DFT results

Crystal	Space group	Theory	Result
Rh5 Ta1	Cmmm, #65	r2SCAN	volume per atom 14 Å^3/atom
Hf5 Pd3	P4/mmm, #123	r2SCAN	Fermi-level density of states g(E_F) in the presence of SOC 0.72 per eV per atom